{"formula": "Ba₂Ta₁₅O₃₂", "sg": "R3̄", "xc": "r²SCAN", "elastic constant (C11) [GPa]": 268, "elastic constant (C12) [GPa]": 84.1, "elastic constant (C13) [GPa]": 102, "elastic constant (C33) [GPa]": 208, "elastic constant (C44) [GPa]": 78.6, "elastic constant (C14) [GPa]": 0.3}
{"formula": "Co2(PO4)Cl", "sg": "C2/c", "xc": "r2SCAN+U", "elastic constant (C44) [GPa]": 41.6, "elastic constant (C55) [GPa]": 43.5, "elastic constant (C66) [GPa]": 39.2, "elastic constant (C15) [GPa]": -8.7, "elastic constant (C25) [GPa]": -13.7, "elastic constant (C35) [GPa]": -8.8}
{"formula": "LuNiBC", "sg": "P4/nmm", "xc": "r²SCAN", "elastic constant (C11) [GPa]": 315, "elastic constant (C12) [GPa]": 105, "elastic constant (C13) [GPa]": 110, "elastic constant (C33) [GPa]": 319, "elastic constant (C44) [GPa]": 88.5, "elastic constant (C66) [GPa]": 154}
{"formula": "C₁₂H₈CuN₂O₄", "sg": "Cc", "xc": "r2SCAN+rVV10", "elastic constant (C11) [GPa]": 19.9, "elastic constant (C12) [GPa]": 22.1, "elastic constant (C13) [GPa]": 17.7, "elastic constant (C22) [GPa]": 67.2, "elastic constant (C23) [GPa]": 45.7, "elastic constant (C33) [GPa]": 39.4}
{"formula": "La₂ZnScS₅", "sg": "Cmc2₁", "xc": "r²SCAN", "elastic constant (C11) [GPa]": 151, "elastic constant (C12) [GPa]": 48.7, "elastic constant (C13) [GPa]": 63.5, "elastic constant (C22) [GPa]": 112, "elastic constant (C23) [GPa]": 53.5, "elastic constant (C33) [GPa]": 110}
{"formula": "C₂₂H₄F₈O₂", "sg": "P1̄", "xc": "r2SCAN+rVV10", "elastic constant (C45) [GPa]": -1.7, "elastic constant (C46) [GPa]": -4.2, "elastic constant (C56) [GPa]": -0.3}
{"formula": "Ti₅MnPt₆", "sg": "Immm", "xc": "r²SCAN", "elastic constant (C11) [GPa]": 271, "elastic constant (C12) [GPa]": 150, "elastic constant (C13) [GPa]": 170, "elastic constant (C22) [GPa]": 344, "elastic constant (C23) [GPa]": 150, "elastic constant (C33) [GPa]": 272}
{"formula": "HfRhPdPt", "sg": "Pmmm", "xc": "r²SCAN", "elastic constant (C44) [GPa]": 129, "elastic constant (C55) [GPa]": 130, "elastic constant (C66) [GPa]": 126}
{"formula": "AgAlGeTe₄", "sg": "I4̄", "xc": "r2SCAN+rVV10", "elastic constant (C11) [GPa]": 48.2, "elastic constant (C12) [GPa]": 22.8, "elastic constant (C13) [GPa]": 28.4, "elastic constant (C33) [GPa]": 49.9, "elastic constant (C44) [GPa]": 25.6, "elastic constant (C66) [GPa]": 24.7}
{"formula": "Ta₄Nb₃Mn", "sg": "P4/mmm", "xc": "r²SCAN", "elastic constant (C11) [GPa]": 291, "elastic constant (C12) [GPa]": 166, "elastic constant (C13) [GPa]": 152, "elastic constant (C33) [GPa]": 273, "elastic constant (C44) [GPa]": 57.5, "elastic constant (C66) [GPa]": 47.6}
{"formula": "Sc4BiSb2Se", "sg": "P2/m", "xc": "r²SCAN", "elastic constant (C11) [GPa]": 125, "elastic constant (C12) [GPa]": 38.3, "elastic constant (C13) [GPa]": 49.7, "elastic constant (C22) [GPa]": 124, "elastic constant (C23) [GPa]": 50.1, "elastic constant (C33) [GPa]": 114}
{"formula": "SrAs₂Se₄", "sg": "P1", "xc": "r2SCAN+rVV10", "elastic constant (C44) [GPa]": 3.7, "elastic constant (C55) [GPa]": 3.3, "elastic constant (C66) [GPa]": 14.5, "elastic constant (C14) [GPa]": 0.1, "elastic constant (C15) [GPa]": -0.4, "elastic constant (C16) [GPa]": -5.6}
{"formula": "InPSe₂S₂", "sg": "P1", "xc": "r2SCAN+rVV10", "elastic constant (C11) [GPa]": 41.3, "elastic constant (C12) [GPa]": 8.5, "elastic constant (C13) [GPa]": 23.3, "elastic constant (C22) [GPa]": 40.3, "elastic constant (C23) [GPa]": 23.9, "elastic constant (C33) [GPa]": 36.5}
{"formula": "C₁₀H₁₄CoN₈O₂", "sg": "P1̄", "xc": "r2SCAN+rVV10", "elastic constant (C44) [GPa]": 4.6, "elastic constant (C55) [GPa]": 12.5, "elastic constant (C66) [GPa]": 6.6, "elastic constant (C14) [GPa]": 3.5, "elastic constant (C15) [GPa]": 0.5, "elastic constant (C16) [GPa]": -3.5}
{"formula": "CoGa(BO3)2", "sg": "R-3", "xc": "r2SCAN+U", "elastic constant (C11) [GPa]": 506, "elastic constant (C12) [GPa]": 151, "elastic constant (C13) [GPa]": 120, "elastic constant (C33) [GPa]": 312, "elastic constant (C44) [GPa]": 113, "elastic constant (C14) [GPa]": 32.8}
{"formula": "CrPd₃Au₂", "sg": "Cmmm", "xc": "r²SCAN", "elastic constant (C11) [GPa]": 203, "elastic constant (C12) [GPa]": 129, "elastic constant (C13) [GPa]": 156, "elastic constant (C22) [GPa]": 204, "elastic constant (C23) [GPa]": 144, "elastic constant (C33) [GPa]": 193}
{"formula": "Mg₃Rh₄Ga", "sg": "P4/mmm", "xc": "r²SCAN", "elastic constant (C11) [GPa]": 256, "elastic constant (C12) [GPa]": 86.8, "elastic constant (C13) [GPa]": 102, "elastic constant (C33) [GPa]": 228, "elastic constant (C44) [GPa]": 87.4, "elastic constant (C66) [GPa]": 67.1}
{"formula": "LaRhIrGe2", "sg": "P4/nmm", "xc": "r²SCAN", "elastic constant (C11) [GPa]": 212, "elastic constant (C12) [GPa]": 110, "elastic constant (C13) [GPa]": 126, "elastic constant (C33) [GPa]": 209, "elastic constant (C44) [GPa]": 60.5, "elastic constant (C66) [GPa]": 44.4}
{"formula": "Ag3PO4", "sg": "Pmn21", "xc": "r²SCAN", "elastic constant (C11) [GPa]": 125, "elastic constant (C12) [GPa]": 60.0, "elastic constant (C13) [GPa]": 63.4, "elastic constant (C22) [GPa]": 106, "elastic constant (C23) [GPa]": 54.9, "elastic constant (C33) [GPa]": 86.3}
{"formula": "gamma-AlH₃", "xc": "r²SCAN", "elastic constant (C11) [GPa]": 97.2, "elastic constant (C12) [GPa]": 37.3, "elastic constant (C13) [GPa]": 9.1, "elastic constant (C22) [GPa]": 87.8, "elastic constant (C23) [GPa]": 9.8, "elastic constant (C33) [GPa]": 126}
{"formula": "Fe₅SiB₂", "sg": "I4/mcm", "xc": "r²SCAN", "elastic constant (C11) [GPa]": 351, "elastic constant (C12) [GPa]": 144, "elastic constant (C13) [GPa]": 136, "elastic constant (C33) [GPa]": 311, "elastic constant (C44) [GPa]": 155, "elastic constant (C66) [GPa]": 134}
{"formula": "NaNpO₂(CO₃)", "sg": "Pmn2₁", "xc": "r²SCAN", "elastic constant (C44) [GPa]": 12.7, "elastic constant (C55) [GPa]": 6.0, "elastic constant (C66) [GPa]": 43.1}
{"formula": "LaRh2Zn2", "sg": "I4/mmm", "xc": "r²SCAN", "elastic constant (C11) [GPa]": 145, "elastic constant (C12) [GPa]": 98.0, "elastic constant (C13) [GPa]": 84.6, "elastic constant (C33) [GPa]": 167, "elastic constant (C44) [GPa]": 16.5, "elastic constant (C66) [GPa]": 44.7}
{"formula": "C₁₂H₁₀O₂", "sg": "P1̄", "xc": "r2SCAN+rVV10", "elastic constant (C45) [GPa]": 1.9, "elastic constant (C46) [GPa]": 1.9, "elastic constant (C56) [GPa]": 0.2}
{"formula": "Mn₆Fe₇", "sg": "R3̄m", "xc": "r²SCAN", "elastic constant (C11) [GPa]": 252, "elastic constant (C12) [GPa]": 66.8, "elastic constant (C13) [GPa]": 40.0, "elastic constant (C33) [GPa]": 258, "elastic constant (C44) [GPa]": 64.8, "elastic constant (C14) [GPa]": 6.7}
{"formula": "Sr₂CoRuO₆", "sg": "C2/m", "xc": "r2SCAN+U", "elastic constant (C46) [GPa]": -11.9}
{"formula": "alpha-NaVO3", "sg": "C2/c", "xc": "r²SCAN", "elastic constant (C44) [GPa]": 19.6, "elastic constant (C55) [GPa]": 21.5, "elastic constant (C66) [GPa]": 27.1, "elastic constant (C15) [GPa]": 5.1, "elastic constant (C25) [GPa]": 3.2, "elastic constant (C35) [GPa]": 4.5}
{"formula": "C9H9F3N2O3S", "sg": "P21", "xc": "r2SCAN+rVV10", "elastic constant (C44) [GPa]": 4.4, "elastic constant (C55) [GPa]": 10.8, "elastic constant (C66) [GPa]": 9.6, "elastic constant (C15) [GPa]": 2.8, "elastic constant (C25) [GPa]": 2.3, "elastic constant (C35) [GPa]": 3.1}
{"formula": "LiBS₂O₈", "sg": "Pc", "xc": "r²SCAN", "elastic constant (C44) [GPa]": 20.5, "elastic constant (C55) [GPa]": 17.1, "elastic constant (C66) [GPa]": 16.7, "elastic constant (C15) [GPa]": 1.1, "elastic constant (C25) [GPa]": -2.4, "elastic constant (C35) [GPa]": -7.3}
{"formula": "Ni₅Sb(PO₄)₆", "sg": "R3", "xc": "r2SCAN+U", "elastic constant (C11) [GPa]": 175, "elastic constant (C12) [GPa]": 65.8, "elastic constant (C13) [GPa]": 68.3, "elastic constant (C33) [GPa]": 186, "elastic constant (C44) [GPa]": 44.1, "elastic constant (C14) [GPa]": 2.9}
{"formula": "La₂Zr₃Zn₂", "sg": "R3m", "xc": "r²SCAN", "elastic constant (C11) [GPa]": 123, "elastic constant (C12) [GPa]": 52.5, "elastic constant (C13) [GPa]": 32.3, "elastic constant (C33) [GPa]": 97.4, "elastic constant (C44) [GPa]": 27.3, "elastic constant (C14) [GPa]": 8.7}
{"formula": "SrLa₃Ni₂O₈", "sg": "Amm2", "xc": "r2SCAN+U", "elastic constant (C11) [GPa]": 242, "elastic constant (C12) [GPa]": 104, "elastic constant (C13) [GPa]": 108, "elastic constant (C22) [GPa]": 244, "elastic constant (C23) [GPa]": 108, "elastic constant (C33) [GPa]": 262}